Simulation summary

According to DFT-PBE, MgZnO2 in Pmn21 (+3% uniaxial strain along [001]) has an atomic volume of 12.4 Å^3/atom.